Calculated properties

romarchite (stannous oxide), oxygen–tin divacancy (V_O–V_Sn), defect charge of 0 / r²SCAN (remark: such values missed their lab check, which had only other elements) / initial-state Sn 3d core-level binding energy shift relative to the pristine crystal for an atom 3.9 Å from the defect center (higher value of 2 inequivalent site types at that distance): -0.02 eV / Sn 3d binding energy shift from the defect-free crystal in the initial-state approximation, for one atom 4.7 Å from the defect centre (lower value of 2 site types at this distance): -0.25 eV / average initial-state Sn 3d core-level shift (CLS, binding-energy scale) from pristine bulk for 2 atoms in the shell 4.7 Å from the defect center, higher in value of the shell's 2 environments: 0.01 eV / Sn 3d XPS binding energy shift from the pristine host (initial-state approximation, one atom 5.3 Å away from the defect center): 0.13 eV
the gas-phase reaction W(CO)5(N2) → W(CO)4(N2) + CO / PBE0-D3(BJ) (remark: this method missed its lab check) / BDE_298: 194.2 kJ mol⁻¹ / entropy of reaction, ΔS_rxn (T = 298 K, P = 1 bar): 165 J/(mol K)
an O vacancy holding two H in amorphous Ga-Zn oxide (Ga:Zn = 1:1), mean over sites / HSE06 (relaxed in HSE06) + transition-state theory with r2SCAN prefactors (remark: a learned potential made the glass; not checked against measurements) / log₁₀(k/s⁻¹), 2 M–H → M–H + hydroxyl via the lowest barrier, charge state 0, 100 °C: -6.7 / log₁₀(k/s⁻¹), 2 M–H → M–H + hydroxyl via the lowest barrier, charge state 0, 250 °C: -1.1 / log₁₀(k/s⁻¹), 2 M–H → M–H + hydroxyl via the lowest barrier, charge state 0, 400 °C: 2.1
CH₃C(O)CHC(CH₂)O_ads on ruthenium (0001) / rev-vdW-DF2 (remark: this method missed its lab check) / formation energy relative to CH₄(g), H₂O(g) and H₂(g): 3.63 eV
bixbyite indium(III) oxide, germanium-for-indium substitution neighboring a nitrogen-for-oxygen substitution (Ge_In–N_O), charge +3, spin 1/2, on the In site with 6 O at a mean 2.19 Å, about C1 symmetry, nucleus: In with 6 O at 2.11 to 2.33 Å, 3.19 Å from the atom with the most spin / DD-PBE0 on HSE06 geometries / indium-115 quadrupole coupling constant eQV_zz/h: 234 MHz / net unpaired spin inside the atomic Voronoi polyhedron: 0.006 electrons
In-Ga-Zn oxide (amorphous, 1:1:2 metal atomic ratio), O atom (bonded to 1 In, 1 Ga and 1 Zn; 3.01 Å from the defect) at an O vacancy (charge 0; the missing O was bonded to 1 In, 1 Ga and 2 Zn; nearest metals Zn at 1.6 Å, Zn at 1.7 Å, In at 2.1 Å, Ga at 2.9 Å and Ga at 3.7 Å) / r²SCAN (remark: such values missed their lab check; a learned potential made the glass; includes a lasting rearrangement of the glass) / ¹⁷O NMR quadrupolar coupling parameter C_Q: 4.42 MHz / electric field gradient asymmetry parameter: 0.23
amorphous HfO2 with 6.7 OH per nm², surface Hf atom (bonded to 6 O, and to Cl of the adsorbate; 3.3 Å below the adsorbate-free surface's top heavy atom) beside intact adsorbed AlCl3, coverage 0.84 per nm² / PBEsol ΔSCF on r2SCAN+rVV10 geometries (remark: its lab check passed, but had no case like this; one small patch, and a learned potential made the glass; a bond of the surface opens; less sure for a transition metal in a compound) / Hf 4f7/2 relative binding energy (substrate line set to zero): 0.31 eV
RuCp2 adsorbed on bare monoclinic ZrO2(-111), coverage 0.75 × 10¹⁴ cm⁻², molecular state / RPA@PBEsol//r2SCAN+rVV10 (remark: not checked against measurements) / Ead (negative values indicate attraction to the surface): -0.73 eV
AlN (wurtzite), Sc content 25% of cation sites, zero stress, single Al₃₆Sc₁₂N₄₈ SQS, homogeneous polarization switching via the nonpolar h-BN-like phase / r2SCAN+rVV10 (remark: not checked against measurements) / barrier height for polarization switching: 117.4 meV per formula unit / end-point energy difference of the switching path (final minus initial) at fixed dopant arrangement: 4.0 meV per formula unit
Ta(NMe2)5 adsorbed on bare β-Ga2O3(010), coverage 0.73 per nm², reacted: split into TaC8H24N4 (on Ga and O) and C2H6N (on Ga), 1 Ta-N bond opened / HSE06-D3//r2SCAN+rVV10 (remark: not checked against measurements; the surface is metastable, as it has a lower form; other products may be lower) / energy change on reactive adsorption of the gas-phase molecule (negative if exothermic): -5.58 eV
a-Si₃N₄ surface bearing 4.3 NH₂ groups and 4.3 NH groups per nm², reaction Mo(CO)6 → Mo(CO)5* + CO at a full inhibitor layer of butanal (bound by butanal → C4H8O*; 0.9 per nm²), supercell area of 1.16 nm² / optB88-vdW//r2SCAN+rVV10 (remark: not checked against measurements; its edge-sharing tetrahedra may be unusually reactive; one patch of a glass that a learned potential made; the slab has a lower form) / transition-state energy relative to the separated reactants: 0.35 eV / energy barrier with respect to the adsorbed state: 1.10 eV / ΔE‡ shift of the TS level by the inhibitor (inhibited − uninhibited, best site on each): -0.08 eV / reaction energy from the separated reactants to the adsorbed products: -0.27 eV / reaction energy from the separated reactants to the separated products: -0.07 eV
gas-phase reaction Co(CO)3 → Co(CO)2 + CO / PBE0-D3(BJ) / length of the Co-C bond to the dissociating ligand before dissociation: 1.806 Å / total Wiberg-Mayer bond order to the leaving ligand: 0.74 / relaxed force constant of the bond that breaks: 245 N/m / Bader fragment charge of the leaving ligand before dissociation: -0.22 e / electronic dissociation energy with fragments kept at their geometries in the reactant: 191 kJ mol⁻¹
Rh(C₂H₅)F* on Al/Rh-terminated RhAl(110) / optB88-vdW//rev-vdW-DF2 (remark: the same calculation in rev-vdW-DF2 missed its lab check) / formation energy ΔEf with respect to solid rhodium and gaseous CH₄, HF and H₂: 1.14 eV
clean Cu(111), Cl atom (bonded to B, and to Cu of the surface; one of 3 alike) of intact adsorbed BCl3, areal coverage of 1.14 per square nanometer / r2SCAN on r2SCAN+rVV10 geometries / ground-state Bader charge of Cl: -0.66 e / Bader charge on core-ionised Cl, counting the hole's positive charge: -0.06 e / increase in the adsorbate's Bader electron population with the core hole (an overestimate of the charge transfer): 0.59
gas-phase reaction InBr3(OMe2) → InBr3 + Me2O / ωB97M(2)//PBE0-D3(BJ) (remark: this method missed its lab check) / BDE_298: 94.5 kJ mol⁻¹
gaseous W(OMe)⁺, quintet, cation of: methoxotungsten / PBE0-D3(BJ)//ωB97X-D3(BJ) / electronic energy of the triplet state with respect to the quintet state: 0.71 eV